Q: What does PBEsol on HSE06 geometries give for the Hᵢ-Ga(Hf) complex in ordered Hf₀.₅Zr₀.₅O₂ (Pc) (polar orthorhombic phase, Hf and Zr in alternate (001) planes, charge +1, spin 1/2, about C1 symmetry, nucleus: Zr with 7 O at 2.04 to 2.28 Å, 2.14 Å from the atom with the most spin) (remark: a lower, rearranged state exists; the isotropic part is numerically unsure by about 3 MHz; the isotropic part lacks core polarization)?
A: The isotropic ⁹¹Zr hyperfine coupling a is 5.89 MHz.